{"formula": "AlCl3 on non-crystalline Si3N4 with surface densities of 4.3 F and 4.3 NH per nm²", "case": "molecular adsorption, coverage 0.86 nm⁻²", "xc": "r2SCAN+rVV10", "remark": "one small patch, and a learned potential made the glass; the surface is metastable, as it has a lower form", "shortest bond from adsorbate Al to surface N [Å]": 1.96, "shortest hydrogen bond (N-H···Cl, from the surface's H to the acceptor) [Å]": 2.30, "largest change in Al-Cl bond length on adsorption [Å]": 0.069}
{"formula": "SiO2 on (1-100) 4H-SiC", "case": "mean line of the regular Si atoms inside the amorphous SiO2 in a stack", "xc": "r2SCAN ΔSCF on HSE06 geometries", "remark": "one small model of the interface; the frozen core made Si's shifts 12% too large in test molecules; includes this model's interface dipole", "core-level Si 2p binding-energy shift (relative to the mean line inside the 4H-SiC) [eV]": 2.68}
{"formula": "wz-Al0.67Sc0.33N:Ca,Si with 4.17% Ca and 4.17% Si as percentages of all cation sites", "case": "fully relaxed, single Al28Sc16Si2Ca2N48 SQS", "xc": "HSE06 hybrid DFT", "static permittivity perpendicular to c (at fixed strain)": 9.51, "static permittivity along c (at fixed strain)": 12.70}
{"formula": "gaseous FeCp(OH)⁺", "case": "quartet, cation of: (cyclopentadienyl)(hydroxo)iron", "xc": "B2GP-PLYP-D3(BJ)//ωB97X-D3(BJ)", "remark": "a ground state's spin is unsure", "electronic energy of the sextet relative to the quartet [eV]": -0.14, "electronic energy of the doublet relative to the quartet [eV]": 0.29}
{"formula": "adsorbate-free Rh (111) facet", "case": "C atom (bonded to 3 H and C; one of 2 alike) of intact adsorbed iPrOH, θ = 1.01 nm⁻²", "xc": "RPBE ΔSCF on r2SCAN+rVV10 geometries", "core-level C 1s binding energy (from the Fermi level, calibrated to one measured line) [eV]": 284.56}
{"formula": "wurtzite GaN with La on 8.33% of the cation sites", "case": "(0001) film at +1% biaxial strain, one quasi-random Ga44La4N48 cell, single domain", "xc": "DFT-LDA", "remark": "not checked against measurements", "elastic constant C11 [GPa]": 293, "elastic constant C12 [GPa]": 121, "elastic constant C13 [GPa]": 103, "elastic constant C33 [GPa]": 325, "elastic constant C44 [GPa]": 81}
{"formula": "the gas-phase reaction Al(CH3O)(CH3)2 → Al(CH3O)(CH3) + CH3", "xc": "a collision-limit estimate on PBE0-D3(BJ) with Lindemann falloff", "remark": "not checked against measurements", "log10 of an upper bound on the rate constant in s⁻¹ (300 °C, in 100 Pa of N2)": -12.4}
{"formula": "CH2NH* dissociation to CH2N* + H* at the (321) surface of molybdenum", "xc": "harmonic transition-state theory on RPBE//rev-vdW-DF2", "log10 of the forward rate constant in s⁻¹ (200 °C)": 2.4, "log10 of the forward rate constant in s⁻¹ (300 °C)": 4.3, "log10 of the forward rate constant in s⁻¹ (400 °C)": 5.6, "log10 of the backward rate constant in s⁻¹ (300 °C, per site at unit coverages)": -2.7, "log10 of the reaction probability per collision from the gas (300 °C)": 0.0}